First-principles data

Formula  Space group  System  Theory  Remark  Result
copper  #225  cleavage fracture on a (100) plane decorated with Sb_Cu substitutional defects, 3.92 Sb per nm² or 1 per 4 primitive cells of the plane, neutral cell, cut between atomic planes 1.79 Å apart  r²SCAN  not checked against measurements  change in work of separation per Sb solute atom vs. the undoped crystal, without surface relaxation -1.45 eV; peak tensile stress in unrelaxed cleavage 17.9 GPa; relative change in cohesive strength (peak traction) vs. the pure crystal -24.0 %
elemental iron  #229  cleavage fracture on a (110) plane decorated with Sb_Fe substitutional defects, 4.55 Sb per nm² or 1 per 4 primitive cells of the plane, neutral cell, cut between atomic planes 1.97 Å apart  r2SCAN+rVV10 on rescaled PBEsol geometries  not checked against measurements  change in work of separation per Sb solute atom vs. the undoped crystal, without surface relaxation -1.60 eV; maximum traction under rigid separation (estimated at the PBEsol peak-traction opening) 29.7 GPa; peak traction change Δσ_max/σ_max,0 relative to the pure crystal (estimated at the PBEsol peak opening) -15.0 %